When CsRbH₂Cl₄ [#97] is calculated with r²SCAN+rVV10 shifted to the HSE06 gap, the RI at 589 nm (polarization ⊥ c) is 1.66 and the refractive index along the c axis at 589 nm is 1.57.
When VFeAl [I4mm] is calculated with r2SCAN, the elastic stiffness C11 is 214 GPa, the elastic stiffness C12 is 52.5 GPa, the elastic stiffness C13 is 99.4 GPa, the elastic stiffness C33 is 198 GPa, the elastic stiffness C44 is 111 GPa and the elastic stiffness C66 is 141 GPa.
We ran r²SCAN+U on NiSe₂O₅ [#15] and found that its shortest Se–O distance is 1.66 Å and its shortest Ni–O distance is 2.06 Å.
When SrAgGa [#62] is calculated with r2SCAN, the 4d orbital population per Ag atom (occupied states) is 9.8, the occupied Ag 4d band centre relative to EF is -5.02 eV, the 4s orbital population per Ga atom (occupied states) is 1.6, the occupied Ga 4s band centre relative to EF is -6.01 eV, the 4p orbital population per Ga atom (occupied states) is 2.8 and the occupied Ga 4p band centre relative to EF is -1.69 eV.